Computed values

When a neutral Sb atom on Si's site in bare Si(001)-2×1 in a supercell containing four dimers (1.18 nm² cell) is calculated with r²SCAN+rVV10, the average antimony–host bond length in the first atomic layer of the surface is 2.62 Å, the mean distance from Sb in the second atomic layer to its bonded host neighbours is 2.59 Å, the mean length of the Sb atom's bonds to the host (in the third atomic layer (between the dimer rows)) is 2.59 Å, the mean length of the Sb atom's bonds to the host (in the third atomic layer (under a dimer row)) is 2.77 Å, the mean length of the Sb atom's bonds to the host (in the fourth atomic layer (between the dimer rows)) is 2.58 Å and the mean length of the Sb atom's bonds to the host (in the fourth atomic layer (under a dimer row)) is 2.56 Å.